Task: estimate the GGA-PBEsol result for a slab cut parallel to the (010) plane of BaSnS₂ (thickness t ≈ 12 Å).
Answer: computed lowest direct bandgap 1.813 eV

Task: estimate the rSCAN result for an atomically thin sheet of trigonal HfSeTe (P3m1, trigonal) (1L) (remark: doubtful: it includes the strain energy of another functional's geometry).
Answer: E_f -1.25 eV/atom

Q: What does GGA-PBEsol give for a neutral N antisite on the P site in trigonal Al₂NP (P3m1, trigonal) (calculated in a cell of 36 atoms)?
A: The computed gap between the highest occupied and lowest unoccupied levels is 0.000 eV.

Q: What does GGA-PBE give for As substituting for Si (next to 5 Co and 3 Fe) in Fe3Co3Si2 (R3m) (12.5% As)?
A: The total spin moment per cell is 43.41 Bohr magnetons and the largest on-site spin moment is 2.825 Bohr magnetons.

Q: What does GGA-PBE give for In on the Sn site in rhombohedral CdSnPBi (R3m, rhombohedral) (1 of 7 replaced)?
A: The lattice constant a is 4.459 Å, the cell length c is 22.54 Å, the average distance from the dopant site to its nearest neighbor is 2.517 Å and the change in average atomic volume is -0.459 %.

Q: What does PET-MAD-S 1.6+D3(BJ) (machine-learned potential) give for monoclinic Bi₄Sb₄Se₆Te₅S (Pm, monoclinic)?
A: The average volume per atom is 30.1 Å^3/atom.

Task: estimate the HSE06@PBE result for the (112̄0) surface of trigonal CdZn₂Te₃ (P3m1, trigonal) (8.9 Å thick layer).
Answer: electron affinity (EA) 3.46 eV

Task: estimate the GGA-PBE result for the (11-20) surface of TiMoN2 (P-6m2) (5.7 Å film).
Answer: E_vac − EF 3.67 eV